DFT results

Task: estimate the rev-vdW-DF2 result for the band of the Si-O stretch of OH bonded to Si (mixed with the bend of OH bonded to Si; motion of the slab's own bonds; 5 modes per cell) at the reacting site before the step O-H* + Hf(OEt)4 → O-Hf(OEt)3* + EtOH on (101)-oriented alpha-cristobalite SiO2 with 4.9 Q3 Si-OH surface sites per nm² (A_cell = 1.6 nm²).
Answer: mean length of the bonds involved in the stretch 1.644 angstrom